Computed values

crystal  symmetry  theory  result
La6RhIr  P-31c  r2SCAN  mean Bader atomic volume of lanthanum 35.2 Å3; mean Bader atomic volume of rhodium 34.9 Å3; mean Bader atomic volume of iridium 37.2 Å3
NaMgMnCl6  C2/c  r2SCAN+U  mean Bader atomic volume of sodium 9.8 Å3; mean Bader atomic volume of magnesium 5.5 Å3; mean Bader atomic volume of manganese 9.6 Å3; mean Bader atomic volume of chlorine 31.2 Å3
NaAm3TaO6  R-3c  r2SCAN  mean Bader atomic volume of sodium 7.6 Å3; mean Bader atomic volume of americium 20.2 Å3; mean Bader atomic volume of tantalum 9.2 Å3; mean Bader atomic volume of oxygen 13.0 Å3
Sr4BiS2  Cmcm  r2SCAN+rVV10  mean Bader atomic volume of strontium 22.0 Å3; mean Bader atomic volume of bismuth 61.0 Å3; mean Bader atomic volume of sulfur 37.3 Å3
C17H11ClO2  P21  r2SCAN+rVV10  mean Bader atomic volume of carbon 10.7 Å3; mean Bader atomic volume of hydrogen 6.3 Å3; mean Bader atomic volume of oxygen 16.0 Å3; mean Bader atomic volume of chlorine 29.5 Å3
Rh2Ir  I4/mmm  r2SCAN  mean Bader atomic volume of rhodium 13.5 Å3; mean Bader atomic volume of iridium 14.7 Å3
Sc2Zn5Sn  Cmcm  r2SCAN  mean Bader atomic volume of scandium 12.7 Å3; mean Bader atomic volume of zinc 17.2 Å3; mean Bader atomic volume of tin 31.0 Å3
SrCa2Zn2Si2  R-3m  r2SCAN+rVV10  mean Bader atomic volume of strontium 19.7 Å3; mean Bader atomic volume of calcium 28.4 Å3; mean Bader atomic volume of zinc 22.2 Å3; mean Bader atomic volume of silicon 30.6 Å3
Mo6Fe3PtN2  P21  r2SCAN  mean Bader atomic volume of molybdenum 13.6 Å3; mean Bader atomic volume of iron 11.9 Å3; mean Bader atomic volume of platinum 18.9 Å3; mean Bader atomic volume of nitrogen 8.6 Å3
CsNa5Te3  Cmcm  r2SCAN+rVV10  mean Bader atomic volume of cesium 44.8 Å3; mean Bader atomic volume of sodium 11.0 Å3; mean Bader atomic volume of tellurium 66.9 Å3
CaRhIn4  Pmma  r2SCAN  mean Bader atomic volume of calcium 15.4 Å3; mean Bader atomic volume of rhodium 21.9 Å3; mean Bader atomic volume of indium 25.2 Å3
CdZn2AsI3  Pm  r2SCAN+rVV10  mean Bader atomic volume of cadmium 23.1 Å3; mean Bader atomic volume of zinc 16.7 Å3; mean Bader atomic volume of arsenic 31.3 Å3; mean Bader atomic volume of iodine 46.2 Å3